First-principles data

r2SCAN predicts that YNiSn (P-62m) has a ΔHf of -0.68 eV atom⁻¹.
PBE predicts that WFe2Be (Fm-3m) has a magnetic moment per atom of 0.00 μB/atom.
GW (G₀W₀@HSE06) gives B1 strontium monoxide (start: HSE06) a calculated band gap of 6.07 eV. Experimentally, it has a band gap of 5.8 eV.
optB86b-vdW predicts that Si4HBr (P2/m) has an area-normalized exfoliation energy of 15.1 meV/Å^2.
r2SCAN predicts that FeReN2 (P6_3/mmc) has a volume of 9.6 Å3/atom.
r2SCAN gives GdFeO3 (Pnma) a magnetic moment per atom of 0.00 μB/atom. When it is measured, the saturation moment per atom is 0.0098 μB (orthoferrite, in a saturating field, weak ferromagnetic moment of canted antiferromagnet).
r2SCAN predicts that ZnCo4Fe3O8 (Pmm2) has a ΔHf of -1.21 eV atom⁻¹.
r2SCAN+rVV10 predicts that La4IBrCl4 (Cm) has a magnetic moment per atom of 0.00 μB/atom.
r2SCAN predicts that LiSrScF6 (P2_1/c) has a r2SCAN high-frequency relative permittivity of 2.17.
r2SCANh predicts that Ra2AcSbO6 (P-3m1) has a ΔHf of -2.54 eV atom⁻¹.
r2SCAN+rVV10 gives Ba2IrTaSe6 (R-3) a bulk modulus K of 81 GPa.
r2SCAN+rVV10 predicts that Na3Y3Po2Se4 (R3m) has a volume of 27.9 Å3/atom.